DFT results

Formula; Symmetry; System; Theory; Result; experimental value
monoclinic ordered CuTa0.5Nb0.5O3; C2/m, #12; -; r2SCAN+U; formation energy -2.32 eV/atom; -
tetragonal Nb3Ag; P4/mmm, #123; -; r2SCAN+rVV10; "shear modulus 51 GPa; Young's modulus 139 GPa"; -
tetragonal ZnBeS2(102) slab; I-42d, #122; -; r2SCAN meta-GGA; surface energy 0.60 J/m2; -
rhombohedral Zr3NbN4; R-3m, #166; -; r2SCAN meta-GGA; magnetic moment 0.00 μB/atom; -
monoclinic Zn2TiGeN4; Pc, #7; -; r2SCAN meta-GGA; "density 5.46 g/cm³; energy above competing phases 17 meV/atom; cohesive energy 4.52 eV/atom"; -
monoclinic Na2Si2O5; P21, #4; -; r2SCAN, of the electrons alone, at long wavelengths; "birefringence 0.010; refractive index 1.498"; Na2Si2O5 (orthorhombic, Pbcn): refractive index 1.5 (at 589 nm, lower of two listed indices)
monoclinic AuSbTe; C2/c, #15; temperature: 300; r2SCAN+rVV10; "lattice thermal conductivity in its best direction at 300 K by the Boltzmann equation in r2SCAN 3.27 W/(m K); mean lattice thermal conductivity with one isotope of each element at 300 K by the Boltzmann equation in r2SCAN 2.37 W/(m K); share of the heat-carrying phonons' scattering that is by four-phonon collisions at 300 K by the Boltzmann equation in r2SCAN 12.4 %; free path beyond which half of the heat is carried at 300 K by the Boltzmann equation in r2SCAN 37.6 nm; lattice thermal conductivity along a at 300 K by the Boltzmann equation in r2SCAN 2.72 W/(m K); lattice thermal conductivity along b at 300 K by the Boltzmann equation in r2SCAN 1.29 W/(m K)"; -
orthorhombic Pb2SiS4; Fddd, #70; -; r2SCAN meta-GGA; electronic permittivity by r2SCAN 6.94; -